Q: What does r2SCAN give for monoclinic La2Pd2Ga3 (C2/m)?
A: The nearest neighbours (Pd–Ga) is 2.65 Å, the nearest neighbours (Ga–Ga) is 2.67 Å and the nearest neighbours (La–Pd) is 2.98 Å.

Q: What does r²SCAN+rVV10 give for monoclinic C16H9N3O2S2 (P2_1)?
A: The nearest neighbours (C–H) is 1.08 Å, the nearest neighbours (O–N) is 1.23 Å, the nearest neighbours (C–N) is 1.32 Å, the nearest neighbours (C–C) is 1.37 Å and the nearest neighbours (C–S) is 1.70 Å.

Q: What does r2SCAN give for tetragonal HfGa2Al3 (P-4m2)?
A: The nearest neighbours (Ga–Al) is 2.52 Å and the nearest neighbours (Hf–Ga) is 2.82 Å.

Task: estimate the r2SCAN result for tetragonal Ba4Nd2Cu2O9 (P-4n2).
Answer: nearest neighbours (Cu–O) 1.94 Å, nearest neighbours (Nd–O) 2.29 Å and nearest neighbours (Ba–O) 2.62 Å